Relaxed structures from a DFT study of C on O's site next to Nb on Hf's site in HfO2 (P21/c); on the O site with 3 Hf at 2.04 to 2.14 Å

They can include metastable forms, forms that only their symmetry keeps from distorting, and reference structures, such as a clean host or a free molecule. Many lattices were held, and may come from another functional. Learned potentials proposed many of the starting structures, and made any amorphous part.

A supercell with the defect (1 C, 47 Hf, 1 Nb and 95 O atoms, charge +3), relaxed in r2SCAN:
144
Lattice="-4.2489 10.3633 -5.2169 4.2489 10.3633 5.2169 11.0918 -5.1816 -5.2374" pbc="T T T"
Nb 7.349 5.304 -8.99
O 6.137 6.508 -7.97
O 6.7 3.884 -7.687
O 6.623 9.036 -7.745
O 8.669 6.351 -7.441
O 8.489 11.239 -7.065
O 8.48 0.881 -7.032
O 3.366 6.054 -7.038
Hf 5.064 10.171 -6.756
Hf 5.026 4.947 -6.699
Hf 7.301 2.371 -6.297
Hf 2.203 7.58 -6.333
Hf 7.274 7.641 -6.3
O 9.033 -1.717 -6.057
O 8.994 3.574 -6.107
O 3.88 3.462 -6.003
O -1.198 8.633 -6.023
O 3.918 8.647 -6.036
O 8.983 8.699 -5.993
O 10.84 1.26 -5.364
O 5.744 6.445 -5.36
O 10.928 -3.911 -5.324
O 5.729 1.256 -5.328
O 10.856 6.434 -5.346
O 0.599 6.479 -5.327
O 0.619 11.631 -5.302
O 5.726 11.608 -5.345
O 10.864 11.621 -5.343
O 6.2 3.916 -5.105
O 1.129 9.117 -5.118
O 6.237 9.082 -5.124
O 8.129 6.772 -4.591
O 8.033 12.041 -4.451
O 8.062 1.734 -4.45
O 2.941 6.878 -4.437
O 2.95 12.079 -4.417
Hf 9.719 -2.311 -4.165
Hf 9.773 2.814 -4.157
Hf -0.406 7.934 -4.205
Hf 9.695 13.094 -4.161
Hf 4.643 2.787 -4.117
Hf 4.647 7.966 -4.131
Hf 9.767 7.997 -4.149
Hf -0.36 13.179 -4.059
Hf 4.669 13.173 -4.138
Hf 6.847 0.231 -3.712
Hf 11.995 0.208 -3.715
Hf 1.781 5.389 -3.704
Hf 6.874 5.384 -3.714
Hf 11.98 5.406 -3.71
Hf 1.8 10.585 -3.699
Hf 6.849 10.557 -3.688
Hf 11.981 10.591 -3.706
Hf 6.875 15.758 -3.723
O -1.681 10.021 -3.634
C -1.987 11.488 -3.639
O 8.571 -0.844 -3.443
O 3.448 4.256 -3.361
O 8.58 4.282 -3.42
O 8.552 9.435 -3.393
O 3.469 9.458 -3.408
O 3.486 14.672 -3.407
O 8.641 14.68 -3.426
O 10.415 1.342 -2.754
O 5.285 1.331 -2.709
O 0.211 6.501 -2.741
O 5.29 6.484 -2.732
O 10.422 6.529 -2.738
O 0.303 11.713 -2.662
O 5.295 11.682 -2.724
O 10.407 11.721 -2.722
O 5.317 16.879 -2.729
O 5.794 -1.32 -2.51
O 0.672 3.834 -2.522
O 5.787 3.843 -2.492
O 10.905 3.854 -2.531
O 0.533 9.021 -2.539
O 5.79 9.009 -2.509
O 10.909 9.055 -2.517
O 0.695 14.224 -2.489
O 5.813 14.202 -2.517
O 7.649 6.101 -1.868
O 7.615 0.892 -1.831
O 2.496 6.015 -1.793
O 12.735 6.059 -1.826
O 2.524 11.204 -1.78
O 7.624 11.251 -1.828
O 2.508 16.414 -1.777
O 2.465 0.871 -1.721
Hf 4.218 -0.196 -1.511
Hf 4.214 4.936 -1.502
Hf -0.904 4.992 -1.541
Hf 9.335 4.968 -1.54
Hf 4.229 10.132 -1.512
Hf 9.323 10.139 -1.524
Hf -0.812 10.181 -1.477
Hf -0.891 15.33 -1.52
Hf 4.245 15.328 -1.544
Hf 1.283 2.436 -1.171
Hf 6.447 2.383 -1.088
Hf 11.53 2.367 -1.13
Hf 1.331 7.533 -1.096
Hf 6.442 7.549 -1.095
Hf 11.535 7.565 -1.11
Hf 1.369 12.746 -1.071
Hf 6.422 12.721 -1.088
Hf 1.338 17.911 -1.101
O 13.262 3.437 -0.838
O 8.154 3.484 -0.799
O 3.033 8.622 -0.817
O 8.14 8.666 -0.783
O 3.073 13.818 -0.823
O 3.003 3.389 -0.694
O 4.873 6.43 -0.119
O 9.991 6.438 -0.122
O 4.865 11.619 -0.106
O 0.265 3.902 0.103
O 5.372 3.931 0.115
O 10.491 3.916 0.09
O 0.255 9.112 0.092
O 5.35 9.102 0.119
O 10.476 9.104 0.097
O 0.237 14.284 0.116
O 5.365 14.312 0.095
O 0.186 19.473 0.113
O 2.077 6.869 0.783
O 7.195 6.894 0.796
O 12.321 6.89 0.773
O 2.068 12.099 0.82
O 7.172 12.066 0.816
O 2.027 17.402 0.885
Hf 3.793 7.965 1.072
Hf 8.901 7.999 1.086
Hf 3.789 13.174 1.064
Hf 6.027 5.407 1.521
Hf 6.002 10.565 1.534
O 2.572 4.207 1.842
O 2.604 9.481 1.793
O 7.714 9.495 1.83
O 2.628 14.724 1.768
O 4.439 6.501 2.49
O 4.42 11.699 2.496
O 4.915 9.015 2.733
Hf 3.316 10.125 3.639
